Simulation summary

amorphous phase of InGaZnO4 (3 K/ps quench), O atom (bonded to 2 In and 2 Zn at 2.09 to 2.13 Å), melt-quench model no. 8, without defects by r2SCAN meta-GGA (remark: such values missed their lab check; a learned potential made the glass) → ¹⁷O C_Q 3.73 MHz, asymmetry η_Q of the quadrupole coupling tensor 0.14